Calculated properties

Within r²SCAN ΔSCF on r²SCAN+rVV10 geometries, a Cl atom (bonded to Mg of the surface) of reacted SiMe3Cl (split into C3H9Si (on O) and Cl (on Mg)) on clean (100) surface of MgO (coverage 0.71 × 10¹⁴ cm⁻²) (remark: not checked against measurements; other products may be lower) is found to have a ΔEB(Cl 2p3/2) vs. Si-bound Cl in SiMe3Cl(g) of -4.18 eV, an initial-state part of the Cl 2p3/2 shift (relative to Cl bonded to Si in gaseous SiMe3Cl) of -3.14 eV and a final-state (screening) part of the Cl 2p3/2 shift (relative to Cl bonded to Si in gaseous SiMe3Cl) of -1.04 eV.

oxygen vacancy in amorphous In–Ga–Zn–O (In:Ga:Zn = 4:2:3) (independent structural model 5 with 168 atoms) was studied in DFT-r2SCAN (remark: a learned potential made the glass; not checked against measurements), where its macroscopic migration barrier, highest saddle on the easiest long-range path minus deepest-site energy, q = +2 equals 1.45 eV.

Within DFT (LDA), Hf0.5Zr0.5O2 in the polar orthorhombic Pca2_1 structure with Y replacing 3.12% and Gd replacing 3.12% of the cations, charge-balanced by vacancies on 1.56% of the O sites (zero stress, single Hf15Zr15YGdO63 SQS, homogeneous polarization switching via Pbcm, O ions crossing the cation planes) (remark: the same calculation in r2SCAN+rVV10 missed its lab check; real films switch at far lower fields) is found to have an intrinsic coercive field for forward switching, from the steepest slope of the energy path of 17.7 MV/cm and an intrinsic coercive field from max. dE/dP along the path, backward switching of 16.7 MV/cm.

CH3N(CH2)NH2(a) → CH3N(CH)NH2(a) + H(a) on the Ni(111) facet was studied in harmonic transition-state theory on RPBE//rev-vdW-DF2, where its log10 kf(200 °C) in s⁻¹ equals 6.9, its log10 kf(300 °C) in s⁻¹ equals 8.0, its log10 kf(400 °C) in s⁻¹ equals 8.7 and its log10 of the backward rate constant in site⁻¹ s⁻¹ at 300 °C and unit coverages equals 4.2.

An O atom (bonded to 2 In and 1 Ga at 1.81 to 2.10 Å) in low-density a-InGaZnO4 (ρ = 5.24 g/cm³) (undefected host, quenched structure no. 5) was studied in r²SCAN with semicore states (remark: such values missed their lab check; a learned potential made the glass; the sign means little, as η is near 1), where its ¹⁷O quadrupolar coupling constant C_Q equals -4.13 MHz.

the reaction CH3CH2OH* + O* → CH3CH2O* + OH* on Ru(0001) was studied in rev-vdW-DF2 (remark: not checked against measurements), where its surface reaction energy ΔE, each adsorbate in its own cell equals -0.02 eV.

Within r²SCAN on r²SCAN+rVV10 geometries, a C atom (in C5MoO5; bonded to O and Mo; C-O 1.13 Å, C-Mo 2.08 Å) of reacted Mo(CO)6 (split into C5MoO5 (on Ir and O) and CO (on Ir)) on Ir(111), with a quarter layer of O in fcc hollows (2×2) (coverage 0.98 per nm²) (remark: other products may be lower) is found to have a ground-state QTAIM charge of C of 1.01 e, a Bader charge on C in the core-hole state, including the charge of the hole of 0.36 e and an adsorbate's uptake of Bader electrons in response to core ionisation (overstates the charge transfer) of 0.99.

Within r²SCAN on r²SCAN+rVV10 geometries, a Ru atom (bonded to 4 O) of intact adsorbed RuO4 on fluorinated (-111) surface of monoclinic HfO2 with 18.3 F atoms per nm² (coverage 0.76 × 10¹⁴ cm⁻²) (remark: the surface is metastable, as it has a lower form; a bond of the surface opens; less sure, as electrons probably drifted into a level that the hole pulls down) is found to have a Bader charge on Ru in the core-hole state, including the charge of the hole of 1.75 e and an adsorbate's uptake of Bader electrons in response to core ionisation (overstates the charge transfer) of 0.40.

Within r²SCAN-D4//ωB97X-D3(BJ), the ligand-exchange pathway from RhCl3 + BH3 to RhHCl2 + BH2Cl in the gas phase (remark: not checked against measurements; a ground state's spin is unsure) is found to have a 298 K reaction enthalpy of -125.0 kJ/mol.

Cl on O's site in amorphous In-Ga-Zn oxide (In:Ga:Zn = 1:3:6) (charge +1, as a chloride ion, with Cl bonded to Ga at 2.26 Å, Ga at 2.32 Å, Zn at 2.48 Å) was studied in DFT-r2SCAN (remark: a learned potential made the glass), where its ω_max of the defect (harmonic, host fixed) equals 326 cm^-1 and its QTAIM charge of that Cl atom equals -0.63 e.

gaseous WCl(NH2) (name: amidochlorotungsten) was studied in CCSD(T)//ωB97X-D3(BJ) (remark: not checked against measurements; a ground state's spin is unsure), where its vertical ionisation energy (VIE) equals 7.83 eV, its adiabatic IP equals 7.32 eV, its vertical first electron affinity equals 1.17 eV and its EA (adiabatic) equals 1.35 eV.

Within LAK on r²SCAN geometries, an O atom (bonded to 1 In and 2 Ga at 1.86 to 2.16 Å) in amorphous In-Ga-Zn oxide (In:Ga:Zn = 2:2:1) (defect-free, quenched sample 4) (remark: such values missed their lab check; a learned potential made the glass) is found to have a ¹⁷O quadrupolar coupling constant C_Q of 4.61 MHz.

TiSi2 (Fddd) (C54 structure, axes b < a < c, in compression along [010], other stresses relaxed) was studied in DFT-r2SCAN, where its lowest vibrational frequency of a small supercell strained 8% in compression (rigid translations removed, imaginary shown as negative) equals 4.22 THz and its lowest vibrational frequency of a small supercell strained 12% in compression (rigid translations removed, imaginary shown as negative) equals 3.18 THz.

the gas-phase dissociative electron attachment e⁻ + AlHEt2 → AlHEt⁻ + C2H5 was studied in r²SCAN-D4//ωB97X-D3(BJ) (remark: not checked against measurements), where its thermochemical threshold at 0 K equals 2.09 eV.

Tricarbonyl(trimethylenemethane)ruthenium adsorbed on a full inhibitor layer of hexafluoroacetylacetone (enol) (bound by Hhfac → C5HO2F6* + ½ H2; 2.7 per nm²), less one molecule per cell, on pristine Cu(111) (A = 1.48 nm² per cell) was studied in transition-state theory on r²SCAN+rVV10 (remark: not checked against measurements; the inhibitors move aside, over an unknown barrier; with estimated vibrations), where its Arrhenius activation energy for molecular desorption (250 °C) equals 1.32 eV, its log₁₀ of the Arrhenius prefactor for desorption of the intact molecule, in s⁻¹, at 250 °C equals 17.6, its log10 of the first-order rate constant for molecular desorption in s⁻¹ at 150 °C equals 1.9, its log10 of the first-order rate constant for molecular desorption in s⁻¹ at 250 °C equals 4.9 and its log10 of the first-order rate constant for molecular desorption in s⁻¹ at 350 °C equals 6.9.

Within B3LYP-D4/C-PCM, the second transition state in the aqueous cleavage of the Sc-O bond of Sc(OH)F(H2O)-OSc(OH)2(H2O) (a cluster model of Sc2O3) by HF (3 further explicit waters, etchant at 1 mol/L, a path on which the metal first binds the new group; at this point: Sc-O breaks) is found to have an internuclear distance of the scissile Sc–O bond to the leaving group of 2.904 angstrom and a magnitude of the imaginary frequency ν‡ of 99 cm^-1.